## hydroxylated m-HfO2(-111) [2.3 terminal + 2.3 bridging OH nm⁻², 1.5 OH nm⁻² → Cl], periodic surface cell, 1.31 nm² in area
r²SCAN+rVV10 results
shift of the vacuum level from the unmodified surface (against the potential deep in the slab): 0.09 eV

## initially clean Si(100)-p(2×2) with buckled dimers after adsorption of 5.1 H atoms per nm², periodic surface cell, 1.18 nm² in area
rev-vdW-DF2//r²SCAN+rVV10 results
remark: r2SCAN+rVV10 missed its lab check on level shifts
shift of the vacuum level from the unmodified surface (against the potential deep in the slab): -0.24 eV

## initially bare rutile TiO2(110), after replacing 3.5 O per nm² by 2 Cl each, 1.15 nm² cell
RPBE//r²SCAN+rVV10 results
remark: sensitive to the slab's thickness
shift of the vacuum level from the unmodified surface (against the potential deep in the slab): 1.11 eV

## initially bare Si0.5Ge0.5(100), with buckled dimers (p(2×2)), after adsorbing 6.5 Br per nm², 1.23 nm² cell
r²SCAN+rVV10 results
remark: one random arrangement of the alloy; this method missed its lab check on level shifts
shift of the vacuum level from the unmodified surface (against the potential deep in the slab): 0.75 eV

## HBr-adsorbed MgO(100) (surface density 5.7 HBr nm⁻², no preadsorbed species), periodic surface cell, 1.41 nm² in area
RPBE//r²SCAN+rVV10 results
remark: a rebuilt layer, which a real surface needn't reach
shift of the vacuum level from the unmodified surface (against the potential deep in the slab): 2.69 eV

## α-quartz SiO2(0001) with 9.7 geminal silanols per nm², after replacing 9.7 OH per nm² by Cl, 1.44 nm² cell
r²SCAN+rVV10 results
remark: a rebuilt layer, which a real surface needn't reach
shift of the vacuum level from the unmodified surface (against the potential deep in the slab): 0.38 eV

## fluorinated (0001)-oriented α-phase Al2O3 with 15.3 bridging F nm⁻², loaded with 0.7 HF nm⁻², periodic surface cell, 1.37 nm² in area
RPBE//r²SCAN+rVV10 results
shift of the vacuum level from the unmodified surface (against the potential deep in the slab): 0.43 eV

## initially bare bixbyite In2O3(111), after replacing 10.1 O per nm² by S, periodic surface cell, 1.78 nm² in area
r²SCAN+rVV10 results
remark: a rebuilt layer, which a real surface needn't reach
shift of the vacuum level from the unmodified surface (against the potential deep in the slab): 1.18 eV